r2SCAN predicts that Al2NbPt (P4/mmm, #123) (uniaxially strained by +1.5% along [001], zero transverse strain) has a lowest optical phonon frequency at Γ (imaginary shown as negative) of 92.23 cm⁻¹.
r2SCAN predicts that AlAuBa2O4 (P4/mmm, #123) has a threshold energy for strong absorption (10 per micrometer) of 3.218 eV, a power reflection coefficient at 589 nm of 16.43 %, a n at 589 nm of 2.363, an imaginary part of the refractive index at 589 nm of 0.000, a n at 193 nm of 2.118 and an imaginary part of the refractive index at 193 nm of 0.704.
MACE-MPA-0 (machine-learned potential) gives GaN2SnZr4 (P-6m2, #187) a bulk modulus B of 153 GPa.
PET-MAD-S 1.6 (machine-learned potential) gives AgBa2F8La (I4/mmm, #139) an elastic stiffness c44 of 20.31 GPa, a ν_VRH of 0.351, an isotropic aggregate VP of 4.202 km/s, an aggregate shear-wave velocity VS of 2.012 km/s and an elastic Debye temperature θD of 257.6 K.
r2SCAN predicts that Mo4Nb3Ta (Pmmm, #47) (ε_[010] = -0.8%, uniaxial) has a lowest optical phonon frequency at Γ (imaginary shown as negative) of 87.61 cm⁻¹.
r2SCAN predicts that CdInLiSe3 (Cm, #8) ((001)-plane biaxial strain: +1.2%) (remark: without LO-TO splitting) has a highest Γ-point phonon frequency of 363 cm⁻¹.
r2SCAN gives CaCl6GeNa2 (R3, #146) (at p = 1 GPa) an average volume per atom of 24.9 A^3/atom.
r2SCAN gives Al2NP (P3m1, #156) (at p = 1.5 GPa) an a-axis length of 3.458 angstrom, a c-axis lattice parameter of 17.12 angstrom, a calculated density of 2.780 g cm⁻³, a nearest-neighbor distance averaged over all atoms of 2.027 angstrom, a minimum first-shell distance around P of 2.233 angstrom and a d_max from P to its first coordination shell of 2.356 angstrom.
r²SCAN+rVV10 predicts that MnPtSe4 (P2/m, #10) (remark: not the ground state) has a mean distance d_avg of the 3 nearest atoms from the Se site of 2.507 angstrom.
PET-MAD-S 1.6 (machine-learned potential) predicts that NVW (Imma, #74) has a bulk modulus B of 270 GPa.
RPA@PBEsol gives MgNbNi2 (P4/mmm, #123) (remark: doubtful: it includes the strain energy of another functional's geometry) an E_form of -0.15 eV atom⁻¹.
PET-OMAD-S (machine-learned potential) predicts that Pb6SeTe5 (C2/m) has an average volume per atom of 32.6 A^3/atom.
r2SCAN gives Al2HfN2 (C2/m, #12) a computed bandgap energy of 0.00 eV.
HSE06 gives GaGdIr3Y (R3m, #160) (at p = 8 GPa) a computed bandgap energy of 0.00 eV.
r2SCAN predicts that CdTe6Zn5 (P31m, #157) has an average volume per atom of 29.6 A^3/atom.
HSE06 predicts that GeMg4S2Te3 (Cm, #8) (in the Mg4GeSe3S2 lattice) has a computed bandgap energy of 0.75 eV.